TiCoPtGa [F-43m] by r²SCAN -> site-resolved magnetic moment (Ti) 0.12 μB, site-resolved magnetic moment (Co) 1.71 μB, site-resolved magnetic moment (Pt) 0.19 μB
C26H8F2N4S4 [No. 2] by r2SCAN+rVV10 -> energy separation between the two highest valence bands 0.27 eV
C16H15BrN2OS2 [No. 2] by r2SCAN+rVV10 shifted to the HSE06 gap -> 589 nm refractive index for polarization 29° off the c-axis 1.68, 589 nm refractive index along an indicatrix axis inclined at 41° to b 2.10, real part of the refractive index at 589 nm with the electric field 37° off the a axis 2.34
Ni13Eu3B2 [No. 191] by r²SCAN -> 5d orbital population per Eu atom (occupied states) 2.2, centroid of the occupied Eu 5d PDOS (E_F = 0) -3.04 eV, 4f orbital population per Eu atom (occupied states) 6.7, centroid of the occupied Eu 4f PDOS (E_F = 0) -0.41 eV, 3d orbital population per Ni atom (occupied states) 8.8, centroid of the occupied Ni 3d PDOS (E_F = 0) -2.01 eV
C4H20MnN2O10S2 [No. 2] by r2SCAN+U+rVV10 -> elastic modulus c11 73.9 GPa, elastic modulus c12 26.0 GPa, elastic modulus c13 28.2 GPa, elastic modulus c22 47.9 GPa, elastic modulus c23 21.3 GPa, elastic modulus c33 48.9 GPa
HfMnCu2S4 [No. 121] by r²SCAN -> cohesion energy calculated with SO coupling 4.58 eV atom⁻¹
C48H26S2 [No. 5] by r2SCAN+rVV10 -> hull distance 275 meV atom⁻¹, cohesive energy of the solid 5.58 eV atom⁻¹, D_calc 1.32 g/cc
TaCu2AgSe4 [No. 111] by r2SCAN+rVV10 shifted to the HSE06 gap -> static index of refraction (electronic only) 2.57, optical permittivity ε_opt 6.61, optical constant n at 589 nm 2.79, birefringence Δn at long wavelengths 0.093, birefringence Δn at 589 nm 0.137, direct absorption onset at α = 1 μm⁻¹ 3.04 eV